DFT results

According to optB86b-vdW+U, SnGdO (P4/nmm) has a net magnetic moment μ of 2.34 μ_B/atom. According to rMS-RPBEl, Mg2Hg5Te7 (R3m) has a calculated bandgap energy of 0.00 eV. According to r²SCAN-L, Al$_3$Ru$_2$ (I4/mmm) has an E$_{form}$ of -0.72 eV/atom. At the BEEF-vdW level, GaRbTe$_2$ (I4/mcm) shows a frequency of the lowest Γ-point optical mode (negative values denote imaginary frequencies) of 40.81 cm-1. At the r2SCAN meta-GGA level, Sc2InAlN4 (P3m1) (remark: without LO-TO splitting) shows a highest phonon wavenumber at q = 0 (without LO–TO splitting) of 747 cm-1. According to r2SCAN meta-GGA, CaC2-type BaO$_2$ (uniaxial strain ε = -2% along [100]) (remark: doubtful: two programs disagree under PBEsol) has a cell length c of 6.875 angstrom. Experimentally, unstrained BaO2 (C11, tetragonal, I4/mmm) has a = 3.816, c = 6.851 Å. At the SevenNet-0 (machine-learned potential) level, AlCa$_2$N$_4$ (I4/mmm) shows an elastic tensor component C$_{11}$ of 134.4 GPa, an elastic tensor component C$_{12}$ of 52.25 GPa, an elastic tensor component C$_{13}$ of 83.13 GPa, an elastic tensor component C$_{33}$ of 189.2 GPa and an elastic tensor component C$_{44}$ of -125.0 GPa. According to GGA-PBEsol, rocksalt HfN (Fm$\bar{3}$m) (+1.8% shear, axes [001] and [110]) has a density of electronic states g(E) within roughly 0.2 eV on either side of the Fermi level of 0.295 states/eV per atom, an avg. Fermi velocity v$_F$ of 11.05 10⁵ m/s, a strain energy E$_s$ of 1.514 meV per atom and a τ$_{shear}$ of 2.371 GPa. According to GGA-PBEsol, SnIn$_2$Rh$_2$ (P$\bar{3}$m1) (+3% isotropic strain within the (0001) plane) (remark: without LO-TO splitting) has a highest phonon wavenumber at q = 0 (without LO–TO splitting) of 209 cm-1. According to MACE-MPA-0 (machine-learned potential), GaCuPdHf (F$\bar{4}$3m) has an isotropic shear modulus μ (Hill approximation) of 17.27 GPa, a polycrystalline Young's modulus (Hill) of 49.75 GPa, an elastic tensor component C$_{11}$ of 140.4 GPa, an elastic tensor component C$_{12}$ of 136.4 GPa, an elastic tensor component C$_{44}$ of 48.38 GPa and a Voigt-Reuss-Hill Poisson ratio ν$_{VRH}$ of 0.440. According to GGA-PBEsol, AuIrLa (P$\bar{6}$m2) (remark: doubtful: the cell is unstable against strain in DFT) has an elastic tensor component C$_{11}$ of 136.0 GPa, an elastic tensor component C$_{12}$ of 212.0 GPa, an elastic tensor component C$_{13}$ of 77.50 GPa, an elastic tensor component C$_{33}$ of 101.0 GPa and an elastic tensor component C$_{44}$ of 23.45 GPa. At the PBEsol+DMFT level, TiMgO$_3$ (R3c) (in the MgSnO$_3$ lattice) shows a maximum long-time d-shell magnetic moment in the paramagnetic phase of 0.019 μB and a largest instantaneous d-shell magnetic moment of 1.169 μB. At the r2SCAN meta-GGA level, cubic BP (uniaxial strain ε = -0.8% along [001]) shows a frequency of the lowest Γ-point optical mode (negative values denote imaginary frequencies) of 822.2 cm-1. At the GAM level, Ba$_4$SbP (P4/mmm) shows an E$_{form}$ of -0.45 eV/atom. At the HISS level, HfBe$_5$ (P6/mmm) shows an atomic volume of 10.1 Å³ per atom. At the rVV10 level, SnFe2I6 (C2/m) (remark: doubtful: the run may have ended in a false, metastable or unconverged electronic or spin state) shows a frequency of the lowest Γ-point optical mode (negative values denote imaginary frequencies) of -196.3 cm-1.